First-principles data

formula & case & theory & remark & result \\
\hline
reaction Hf(HBr)N* → HfN* + HBr* on Hf/N-terminated HfN(100) & - & rev-vdW-DF2 & this method missed its lab check; freeing the products takes more than this barrier; a reactant or product has no intact minimum; further bonds break past the saddle & Ea from the adsorbed reactant 0.21 eV \\
fluorinated rutile GeO2(110), with 5.6 terminal F and 5.6 bridging F per nm² & recoil ejection of GeF from the surface, collective outward-normal kick to GeF including bridging ligands, 4 Ge-O, 1 Ge-F and 1 F-Ge surface bonds, Ge 1.96 Å below the highest atom, 1.07 nm² cell, 0 K & RPBE on r2SCAN geometries & not checked against measurements & unrelaxed removal energy of neutral GeF (all atoms fixed) 10.51 eV \\
distorted, bare (100) slab of cubic TaN & N atom (bonded to O, and to Ta of the surface) of intact adsorbed NO, surface coverage 0.65 nm⁻² & PBEsol ΔSCF on r2SCAN+rVV10 geometries & not checked against measurements; the thin slab distorts; the surface is metastable, as it has a lower form; the slab is probably too thin, so it may be 0.4 eV off; a bond of the surface opens & N 1s BE shift from N with 3 bonded H neighbors in NH₃ vapor (WF of the adsorbate-free surface added) -4.25 eV \\
amorphous TiSi2O6 & reaction Si-O + H2O → Si-OH + H-O of one molecule with one Si-O bond, at one 1.61 Å bond picked as typical, with the attacked Si bonded to 4 O, and the leaving O to 1 Si and 1 Ti at an angle of 139° to the bond & r2SCAN+rVV10 & this method missed its lab check on reaction energies; a learned potential made the glass; other bonds change too; the search is unsure in glasses with a metal; the attacked bond doesn't fully break; counted from a lower form of the glass & ΔE_rxn (vs. free molecule + empty glass, negative = favourable) 0.13 eV \\